DFT results

L12 ScAl3 by DFT (PBE) => volume 17.3 Å³ per atom